## Mg2Nb2O7 in C2/m, monoclinic, (010) slab, 4.4 Å film
vdW-DF-C09 results
remark: doubtful: it includes the strain energy of another functional's geometry
γ_surf: 0.98 J m⁻²

## Al2CS in I-42d, tetragonal, (110) slab, 8.9 Å film
r²SCAN results
γ_surf: 1.65 J m⁻²